Q: What does LAK on r2SCAN geometries give for an O atom (bonded to 1 In, 1 Ga and 2 Zn at 1.93 to 2.24 Å) in InGaZnO4 in a low-density amorphous state at 5.53 g/cm³ (defect-free, quenched sample 3) (remark: such values missed their lab check; a learned potential made the glass)?
A: The C_Q(¹⁷O) is -2.55 MHz.